Computed values

bare Cu(111), N atom (in C6H14N; bonded to 2 C, and to 2 Cu of the surface) of the adsorbed product of the step SiH3(NiPr2) → SiH3* + NiPr2*, coverage 1.14 per nm² / r2SCAN+rVV10 (remark: the product may have lower forms) / minimum bond distance r_min(N–C) 1.48 Å / longest N–C bond length 1.49 Å / minimum adsorbate–substrate bond length d(N–Cu) 2.03 Å / longest N–Cu(surf) bond length 2.04 Å / height z (z = 0 at the top heavy atom of the adsorbate-free surface) 1.8 Å
SiO2(0001) (α-quartz, 9.7 geminal silanols/nm²), N atom (in C6H20AlN3; bonded to 2 C and Al) of reacted Al(NMe2)3 (turned into C6H20AlN3 (with H2 from the slab, on O)), at a coverage of 0.70/nm² / r2SCAN+rVV10 (remark: other products may be lower) / minimum bond distance r_min(N–C) 1.44 Å / longest N–C bond length 1.45 Å / bond length d(N-Al) 1.78 Å / height z (z = 0 at the top heavy atom of the adsorbate-free surface) 2.7 Å
pristine GaAs(110), N atom (bonded to 2 C and Si, and to Ga of the surface) of intact adsorbed SiMe2(NMe2)2, at a coverage of 0.74/nm² / r2SCAN+rVV10 / minimum bond distance r_min(N–C) 1.48 Å / longest N–C bond length 1.49 Å / bond length d(N-Si) 1.85 Å / nitrogen–gallium bond distance to the surface 2.16 Å / height z (z = 0 at the top heavy atom of the adsorbate-free surface) 1.7 Å
pristine (101) facet of anatase TiO2, N atom (in C4H12HfN2; bonded to 2 C and Hf, and to Ti of the surface) of the adsorbed product of the step Hf(NMe2)3* → Hf(NMe2)2* + NMe2* (earlier: Hf(NMe2)4 dissociates at its bond to NMe2), at a coverage of 0.86/nm² / r2SCAN+rVV10 (remark: the product may have lower forms) / minimum bond distance r_min(N–C) 1.46 Å / longest N–C bond length 1.47 Å / bond length d(N-Hf) 2.24 Å / nitrogen–titanium bond distance to the surface 2.18 Å / height z (z = 0 at the top heavy atom of the adsorbate-free surface) 1.4 Å
(10-10) surface of AlN with one OH group bound to each outermost aluminum atom and one hydrogen atom to each outermost nitrogen atom, N atom (in C6H18N3Ti; bonded to 2 C and Ti; one of 3 alike) of the adsorbed product of the step O-H* + Ti(NMe2)4 → O-Ti(NMe2)3* + HNMe2, at a coverage of 1.08/nm² / r2SCAN+rVV10 (remark: the surface is metastable, as it has a lower form; the product may have lower forms) / minimum bond distance r_min(N–C) 1.45 Å / longest N–C bond length 1.46 Å / bond length d(N-Ti) 1.89 Å / height z (z = 0 at the top heavy atom of the adsorbate-free surface) 2.3 Å